Simulation summary

- AgAu6Ga (space group Amm2, no. 38): r2SCAN volume per atom 17.3 Å3/atom
- La6Ru2RhPt (space group R3): r2SCAN reflectance at a wavelength of 450 nm 51 %, reflectance at a wavelength of 550 nm 52 %, reflectance at a wavelength of 633 nm 50 %, reflectance at a wavelength of 650 nm 51 %
- DyIrIn (space group P-62m, no. 189): r2SCAN ⟨V_Bader⟩(Dy) 16.4 Å3, ⟨V_Bader⟩(Ir) 27.0 Å3, ⟨V_Bader⟩(In) 19.9 Å3
- SmMgIn (space group P-62m, no. 189): r2SCAN bulk modulus B0 56 GPa